DFT results

DFT-r2SCAN predicts that Al-site P at the [001] symmetric tilt Σ5 (210) boundary in the L1₂ intermetallic Al3Sc (substituting for Al 2.2 Å from the boundary plane, one solute atom per 1.12 nm²) (remark: not checked against measurements) has a segregation energy E_seg (zero: solute substituting in bulk Al3Sc, negative: bound) of -0.97 eV.
LC-ωPBE-D3(BJ)/SMD//B3LYP-D4 predicts that HF2⁻-mediated Ge–Si bond breaking with NH4⁺ participation in the SiGe model compound GeH2(SiH3)-SiH3 in water (3 further explicit waters, etchant at 1 mol/L, its parts already together, direct path with no adduct) (remark: this method missed its lab check; the change with temperature is unreliable; ωB97M-V's barriers for Ge and SiGe are far above those from measured etch rates) has a log10 k (Eyring, per bond, k in s⁻¹, 80 °C, 1 M preassociated etchant) of -14.4.
ωB97M-V//ωB97X-D3(BJ) predicts that the gas-phase dissociation ZnMe(NHtBu)⁺ → Zn(NHtBu) + CH3⁺ (remark: not checked against measurements) has a dissociation energy D_0 of 5.38 eV.
LAK on r²SCAN geometries predicts that an In atom (bonded to 5 O at 2.09 to 2.19 Å) in am-In2O3 (defect-free, quenched sample 2) (remark: such values missed their lab check, which had only other elements; a learned potential made the glass; the sign means little, as η is near 1) has a quadrupole coupling constant C_Q of ¹¹⁵In of -145 MHz.